CaPb7Se8 (Fmm2), close pair by optPBE-vdW (remark: doubtful: it includes the strain energy of another functional's geometry) => energy change ΔE on forming the pair from isolated defects -0.014 eV
Ni5SbGe2S8 (P1), close pair by r2SCAN+SOC (remark: doubtful: it includes the strain energy of another functional's geometry) => energy change ΔE on forming the pair from isolated defects -1.096 eV
Ag2BC11F10 (Cm), close pair by r2SCAN+D4 (remark: doubtful: the reference from which the result counts may be unsound) => energy change ΔE on forming the pair from isolated defects -2.040 eV
Ti9Sc2Al25 (Immm), middle pair by SevenNet-0 (machine-learned potential) => energy change ΔE on forming the pair from isolated defects -0.108 eV
Ge7SbSSe6Te (P1), middle pair by TM (remark: doubtful: it includes the strain energy of another functional's geometry) => energy change ΔE on forming the pair from isolated defects -0.058 eV
Cd4AlZn7S12 (P3m1), middle pair by MACE-MPA-0+D3(BJ) (machine-learned potential) => energy change ΔE on forming the pair from isolated defects 0.408 eV
Cd3Zn6Se3AsTe5 (Cm), far pair by r2SCAN+rVV10+SOC (remark: doubtful: it includes the strain energy of another functional's geometry) => energy change ΔE on forming the pair from isolated defects 0.021 eV
Nb6PtB7 (P1), close pair by HSE06 hybrid DFT (remark: doubtful: it includes the strain energy of another functional's geometry) => energy change ΔE on forming the pair from isolated defects -0.379 eV
V4O9N (P1), close pair by rVV10 (remark: doubtful: the reference from which the result counts may be unsound) => energy change ΔE on forming the pair from isolated defects -0.113 eV
LaW8C9 (R3m), far pair by PET-MAD-S 1.6 (machine-learned potential) => energy change ΔE on forming the pair from isolated defects 0.058 eV
Sb12P2Se14Te7 (P1), close pair by HSEsol+SOC (remark: doubtful: it includes the strain energy of another functional's geometry) => energy change ΔE on forming the pair from isolated defects 0.051 eV
Zn4AuP7 (P1), middle pair by PET-OMat-S (machine-learned potential) => energy change ΔE on forming the pair from isolated defects -0.098 eV
Mg3Al2Pb10S15 (P1), close pair by DFT (PBEsol) => energy change ΔE on forming the pair from isolated defects -0.368 eV
In7PbO12 (P-1), far pair by OFR2 (remark: doubtful: it includes the strain energy of another functional's geometry) => energy change ΔE on forming the pair from isolated defects -0.169 eV
Ga19Sn2P15Sb6 (Cm), middle pair by DFT (PBEsol) (remark: doubtful) => energy change ΔE on forming the pair from isolated defects -0.151 eV
Hf4Zn5GaAl6 (Fmmm), middle pair by HSE06 hybrid DFT (remark: doubtful: it includes the strain energy of another functional's geometry) => energy change ΔE on forming the pair from isolated defects 0.015 eV